Calculated properties

a 2-atom Re cluster on Al(111) (lowest form found, unreacted with the surface) was studied in RPBE (remark: the same calculation in r2SCAN+rVV10 missed its lab check; rests on an intact structure that is metastable against reacting with the surface), where its Eb/n relative to isolated adatoms (positive = attractive) equals 0.77 eV, its energy to remove one atom from the cluster as an isolated adatom equals 1.55 eV, its formation energy per atom with respect to bulk metal equals 2.42 eV and its cluster binding energy per atom with respect to atoms in vacuum (> 0 if bound) equals 4.62 eV.